TiVP2Te6 (space group C2, monoclinic), P-site Se (Se_{P}), 16.7% Se-doped; LDA; density of states within about 0.4 eV of the Fermi level: 0.662 states/eV per atom; spin polarisation near the Fermi level: 29.18 %; net spin moment of the cell: 5.509 μB; largest spin moment on one atom: 1.777 μB
CoCu (space group P6_3/mmc, hexagonal), Cu-site Fe (FeCu), 1 out of 18; GGA-PBEsol; density of states within about 0.4 eV of the Fermi level: 1.007 states/eV per atom; spin polarisation near the Fermi level: -62.65 %; net spin moment of the cell: 29.66 μB; largest spin moment on one atom: 2.564 μB
shandite-type Rh3Pb2Se2; LDA; density of states within about 0.4 eV of the Fermi level: 0.503 states/eV per atom
K2TiWO6 (space group Amm2, orthorhombic), O-site Cl (ClO) (next to 1 W), 1 out of 18; GGA-PBEsol; density of states within about 0.4 eV of the Fermi level: 0.037 states/eV per atom
zirconium mononitride (ZrN) (space group P-3m1, trigonal), N-site O (ON), 1 out of 18; SCAN; density of states within about 0.4 eV of the Fermi level: 0.357 states/eV per atom
TaV3 (space group Fm-3m, cubic); GGA-PBE; density of states within about 0.4 eV of the Fermi level: 1.547 states/eV per atom
WMoN2 (space group P6_3/mmc, hexagonal), N-site P (PN), 1 out of 16; LDA; density of states within about 0.4 eV of the Fermi level: 0.399 states/eV per atom
Sb2AsS2 (space group C2/m), neutral S-on-As antisite, 30-atom cell; vdW-DF-C09; density of states within about 0.4 eV of the Fermi level: 0.118 states/eV per atom
Hf3TiC4 (space group R-3m), P substituting for C (next to 3 Hf and 3 Ti), 1 in 16; GGA-PBEsol; density of states within about 0.4 eV of the Fermi level: 0.179 states/eV per atom
iron (Fe) (space group Fm-3m, cubic), neutral single vacancy (VFe), 27 atoms per supercell; GGA-PBEsol (remark: doubtful); density of states within about 0.4 eV of the Fermi level: 1.506 states/eV per atom; spin polarisation near the Fermi level: 1.12 %; net spin moment of the cell: 3.376 μB; largest spin moment on one atom: 1.125 μB
YSc3B8 (space group P6/mmm); r²SCAN; density of states within about 0.4 eV of the Fermi level: 0.282 states/eV per atom; energy of mixing from ScB2 and YB2 in the P6/mmm structure: 23.69 meV/atom
InGaTe2 (space group P2/m, monoclinic), neutral interstitial O atom (O_{i}), 24 atoms per supercell; GGA-PBEsol; density of states within about 0.4 eV of the Fermi level: 0.406 states/eV per atom